DFT results

Within a collision-limit estimate on ωB97M(2)//PBE0-D3(BJ) with Lindemann falloff, the gas-phase reaction Ir(MeCp)(cod) → Ir(cyclo[CH2CH2CHCHCH2CHCHCH])(MeCp) + H (cod: 1,5-cyclooctadiene) (remark: not checked against measurements) is found to have an upper bound on the rate constant as log10(k/s⁻¹), 300 °C, 100 Pa N2 of -18.0.
A C atom (bonded to 4 Si at 1.74 to 1.84 Å; 2.2 Å from the defect's centre; 1.8 Å into the 4H-SiC from the interface at the Si face (0001) of 4H-SiC) at a C dangling bond (backed by three Si, a C adatom over a second-layer C) (charge 0; spin moment 1 μB; 0.4 Å into the amorphous SiO2 from the interface at the Si face (0001) of 4H-SiC) in a stack of model 2 of a 4H-SiC slab with SiO2-covered polar surfaces was studied in r²SCAN ΔSCF on HSE06 geometries (remark: atoms' shifts narrowly missed their lab check; one small model of the interface; the mean of any spin-split line), where its ΔBE(C 1s) vs. the interior average of defect-free 4H-SiC equals -1.07 eV.
Within DFT-PBEsol, the Σ11 (441)/(-2-25)[1-10] asymmetric tilt grain boundary in fcc Al (remark: the same calculation in r2SCAN missed its lab check; a lower structure may exist) is found to have a grain boundary energy of 0.454 J/m^2.
An O atom (bonded to 3 In and 1 Ga; 3.02 Å from the defect) at interstitial H (charge +1; as a hydroxyl; nearest metals Ga at 2.4 Å, Zn at 2.7 Å, In at 2.7 Å, Ga at 2.8 Å and In at 3.0 Å) in a-In–Ga–Zn–O with cation ratio In:Ga:Zn = 1:2:1 was studied in DFT (r2SCAN) (remark: such values missed their lab check; a learned potential made the glass), where its ¹⁷O quadrupolar coupling constant C_Q equals 1.58 MHz and its asymmetry parameter η of the electric field gradient tensor equals 0.19.
Within r²SCAN+rVV10, a bilayer of α-In2Se3-type Ga2S3 (fourfold side down) on α-In2Se3-type Ga2S3 (fourfold side up) midway between AcBbA BaAcB and AcBbA CbBaC stacking (stacking order: bottom → top, anions: uppercase) (remark: not checked against measurements) is found to have an energy relative to AcBbA BaAcB stacking of 14.98 meV per unit cell and an interlayer spacing d (between the facing atomic planes) of 3.310 Å.
Within RPBE//rev-vdW-DF2, SiH2Br2 adsorbed on C49 TiSi2(021) with Si termination (a < c < b setting) (remark: the same calculation in rev-vdW-DF2 missed its lab check; some starts fell apart, so it may be short-lived) is found to have an adsorption energy, with more negative values meaning stronger binding of 0.16 eV and a ΔE_f (vs. HBr(g), SiH4(g), H2(g)) of -1.23 eV.
Within r²SCAN+rVV10, a MoSSe monolayer stacked on a WSe2 monolayer in the AbA BaB configuration with its S-Mo-Se planes running upward (site letters run upward, cations lowercase and anions uppercase, layers constrained to equal in-plane lattice constants) (remark: not checked against measurements) is found to have an E_v(K) vs. top-surface vacuum level of -4.689 eV, a fraction of the VBM state localized on layer 1 from the bottom of 100 %, a fraction of the VBM state localized on layer 2 from the bottom of 0.00 %, a CBM energy at the K point referenced to the top-surface vacuum level of -3.999 eV, a layer-resolved CBM weight (layer 1, numbered bottom to top) of 0.00 % and a layer-resolved CBM weight (layer 2, numbered bottom to top) of 100 %.
Within r²SCAN with semicore states, a Zn atom (bonded to 4 O at 1.91 to 2.13 Å) in amorphous InGaZnO4 quenched at 3 K/ps (quenched structure 8, no defects) (remark: such values missed their lab check; a learned potential made the glass) is found to have a C_Q(⁶⁷Zn) of -26.8 MHz.
The reaction SiHCl3(g) → SiCl3* + H* (dissociative adsorption) at neighbouring atoms of two dimers in one row (bare Si and bare Si) on bare silicon (001) wafer surface, 2×1 reconstructed (periodic surface cell, 2.36 nm²) was studied in r²SCAN+rVV10 (remark: not checked against measurements), where its reactant adsorption energy (negative if bound) equals -0.41 eV.
A boron–aluminum defect pair (BC–AlC) in diamond (C) (charge 0, C3v symmetry, local vibrational mode: the only one, 2-fold degenerate) was studied in PBEsol at r²SCAN's lattice, where its harmonic vibrational wavenumber equals 1360 cm-1.
Within r²SCAN ΔSCF on r²SCAN+rVV10 geometries, a C atom (in C3H8HfN; bonded to 3 H and N) of the adsorbed product of the step O-H* + (O)2Hf(NEtMe)2* → (O)3Hf(NEtMe)* + HNEtMe (earlier: Hf(NEtMe)4 binds at O-H and loses NEtMe as HNEtMe, then the grafted group loses NEtMe as HNEtMe to another O-H) on amorphous SiO2 with 4.1 OH per nm² (coverage 0.69 per nm²) (remark: not checked against measurements; one small patch, and a learned potential made the glass; the surface is metastable, as it has a lower form; the product may have lower forms) is found to have a change in C 1s binding energy from its value for C bonded to 3 H and one N in tetrakis(ethylmethylamido)hafnium(IV) vapour of 0.59 eV, a carbon 1s chemical shift (initial-state part only) vs. C bonded to 3 H and N in gas-phase tetrakis(ethylmethylamino)hafnium of 0.86 eV and a C 1s core-level shift (final-state part only) vs. C bonded to 3 H and N in gas-phase tetrakis(ethylmethylamino)hafnium of -0.27 eV.
Within RPBE, AlN (space group P6_3mc) (wurtzite, (10-11)[-12-10] shear, all other stress components relaxed) is found to have a shear stress based on instantaneous area at a shear strain γ of 1.4% of 1.66 GPa, a shear stress based on instantaneous area at a shear strain γ of 3.5% of 4.14 GPa, a shear stress based on instantaneous area at a shear strain γ of 7% of 8.09 GPa, a shear stress based on instantaneous area at a shear strain γ of 10.5% of 11.7 GPa, a shear stress based on instantaneous area at a shear strain γ of 14% of 14.9 GPa and a shear stress based on instantaneous area at a shear strain γ of 17.5% of 17.6 GPa.
Within LAK on r²SCAN geometries, an O atom (bonded to 2 In and 1 Ga; 2.40 Å from the defect) at interstitial H (charge +1; as a hydroxyl; nearest metals In at 2.6 Å, In at 2.7 Å, In at 2.8 Å, Ga at 3.0 Å and In at 3.2 Å) in a-In–Ga–Zn–O with cation ratio In:Ga:Zn = 10:1:1 (remark: such values missed their lab check; a learned potential made the glass) is found to have a ¹⁷O quadrupolar coupling constant C_Q of 4.32 MHz.
the gas-phase dissociative electron attachment e⁻ + Me2S2 → CH3SS + CH3⁻ (parent molecule: dimethyl disulfide) was studied in PBE0-D3(BJ)//ωB97X-D3(BJ) (remark: not checked against measurements), where its thermochemical threshold at 0 K equals 2.48 eV.
Within PBE0-D3(BJ)//ωB97X-D3(BJ), the reaction Rh(NH3)(g) + e⁻ → Rh⁺(g) + NH3(g) + 2e⁻ (remark: not checked against measurements; an atom's spin-orbit lowering may be too small) is found to have a thermochemical threshold at 0 K of 8.29 eV.
Within DD-r²SCAN, a barium substitutional on hafnium (BaHf) in baddeleyite-type HfO2 (net spin moment: 1 μB for charge -1, 0 μB for charge -2) (remark: one charge is never the lowest (negative U); such values missed their lab check) is found to have an E(q = -1, R_eq of q = -2) − E(q = -1, R_eq of q = -1) of 1.31 eV, a Huang–Rhys factor S for relaxation in charge state -1 from the geometry of charge state -2 of 53, an energy of the effective phonon mode at charge -1, 1D configuration coordinate for the -1/-2 transition of 21 meV, an E(q = -2, R_eq of q = -1) − E(q = -2, R_eq of q = -2) of 1.69 eV, a Huang–Rhys factor S for relaxation in charge state -2 from the geometry of charge state -1 of 68 and an energy of the effective phonon mode at charge -2, 1D configuration coordinate for the -1/-2 transition of 22 meV.